clean β-Si₃N₄(0001) surface, F atom (bonded to C; F-C 1.30 Å; one of 2 alike) of intact adsorbed hexafluorobutadiene, surface coverage 0.67 nm⁻² / r2SCAN ΔSCF on r2SCAN+rVV10 geometries (remark: not checked against measurements; the surface is metastable, as it has a lower form; at best metastable, as a reacted form is lower) / initial-state part of the F 1s shift (relative to F bonded to C in gaseous C4F6, F-C 1.31 Å) 1.18 eV